Q: What does HSE06 ΔSCF on r2SCAN+rVV10 geometries give for an O atom (in MoO2; bonded to Mo, and to Hf of the surface) of the adsorbed product of the step O-H* + O-MoO2Cl* → (O)2MoO2* + HCl (earlier: MoO2Cl2 binds at O-H and loses Cl as HCl) on monoclinic HfO₂(001) hydroxylated to 7.6 bridged OH groups/nm² (adsorbed at a surface density of 0.95 × 10¹⁴ per cm²) (remark: its lab check passed, but had no case like this; the product may have lower forms)?
A: The O 1s BE (vs. E_vac of the adsorbate-free surface, one-point calibration to experiment) is 535.68 eV and the O 1s binding energy shift relative to the substrate peak is 0.37 eV.